Simulation summary

When GeSi2N4 in Pm (+2.4% biaxial strain in the (100) plane) is calculated with GGA-PBE, the orientationally averaged effective hole mass (harmonic average) is 1.162 m_0 and the half-trace of the in-plane stress tensor (compression negative) is 9.317 GPa.
When SC16 GaAs is calculated with PET-OMat-S (machine-learned potential), the lowest zone-centre optic mode frequency (negative when imaginary) is 61.92 cm-1.